Task: estimate the r2SCAN result for orthorhombic CoP2 in Pnnm.
Answer: interband ε2 (3 eV) 16 and interband ε2 (5 eV) 14

Task: estimate the r²SCAN+rVV10 result for trigonal Sn2Sb2Te5 in P-3m1.
Answer: bulk over shear modulus 1.50, longitudinal sound speed 3.25 km/s, transverse sound speed 1.93 km/s, mean sound speed 2.14 km/s, Debye temperature 200 K and minimum lattice thermal conductivity 0.39 W/(m K)

Q: What does r²SCAN+rVV10 shifted to the HSE06 gap give for InHfF5 in Immm?
A: The onset of direct absorption at 1 per μm is 5.41 eV, the calculated onset above band gap is 0.28 eV, the onset of direct absorption at 10 per μm is 5.48 eV, the direct absorption at 589 nm is 0.00 per μm and the efficiency of an ideal solar cell 0.5 μm thick by direct absorption is 0.0 %.

Q: What does r2SCAN give for orthorhombic TlUOsO6 in Imma?
A: The hole mass (along a) is 0.49 m_e, the hole mass (along c) is 2.1 m_e and the hole mass (along b) is 3.9 m_e.

Q: What does HSE06 give for monoclinic Cs2La2CeS6 in C2/m?
A: The calculated least direct gap is 2.54 eV and the calculated band gap with spin-orbit coupling is 2.46 eV.

Q: What does r2SCAN give for PtAu2Zn3 in P4/mmm?
A: The calculated band gap with spin-orbit coupling is 0.00 eV.

Q: What does r2SCAN give for orthorhombic CaYCuS3 in Pnma?
A: The energy above hull is 31 meV/atom, the cohesive energy is 5.03 eV/atom and the density is 4.03 g/cm³.

Task: estimate the r²SCAN shifted to the HSE06 gap result for BaGa2O4 in Ama2.
Answer: refractive index at 589 nm (along a) 1.76, refractive index at 589 nm (along b) 1.79 and refractive index at 589 nm (along c) 1.78

Q: What does r2SCAN give for Zr8In2C3N3 in P-3m1?
A: The electrons per atom (filled shells, C 2p) is 3.3, the band centre from the Fermi level (filled shells, C 2p) is -3.06 eV, the electrons per atom (filled shells, N 2p) is 4.1 and the band centre from the Fermi level (filled shells, N 2p) is -5.31 eV.

Task: estimate the r²SCAN+rVV10 result for monoclinic La6AlSe5 in C2/m.
Answer: elastic constant (C44) 56.1 GPa, elastic constant (C55) 56.0 GPa, elastic constant (C66) 38.3 GPa, elastic constant (C15) -25.0 GPa, elastic constant (C25) 24.4 GPa and elastic constant (C35) 0.3 GPa

Task: estimate the r²SCAN + spin-orbit coupling result for Ti4VMn5 in P4/mmm.
Answer: orbital moments (spins along c, V) -0.022 μB and orbital moments (spins along a, V) -0.023 μB

Task: estimate the r²SCAN+rVV10 result for triclinic LiHCO3 in P-1.
Answer: mean Bader basin volume (Li) 3.1 Å³, mean Bader basin volume (H) 1.3 Å³, mean Bader basin volume (C) 3.0 Å³ and mean Bader basin volume (O) 16.1 Å³